wurtzite boron monophosphide(10-10) (P6_3mc), 8.3 Å thick layer; DFT-PBEsol; ionization potential (IP) 5.11 eV
hexagonal Bi2Ge2Te5 (P-3m1); r²SCAN+rVV10; lattice parameter a 4.304 Å; lattice constant c 17.49 Å [experiment: a = 4.299, c = 17.335 Å (trigonal, XRD)]